{"formula": "bare MgO(100)", "case": "surface Mg atom (bonded to 5 O, and to Al of the adsorbate; 0.1 Å below the adsorbate-free surface's top heavy atom; one of 2 alike) beside the adsorbed product of the step AlMe3 → AlMe2* + Me*, coverage 0.71 per nm²", "xc": "HSE06 ΔSCF on r²SCAN+rVV10 geometries", "remark": "its lab check passed, but had no case like this; its calibration, in a metal, may not carry over; the product may have lower forms", "BE(Mg 2p3/2) relative to E_vac of the surface prior to adsorption (single-line experimental calibration) [eV]": 53.62}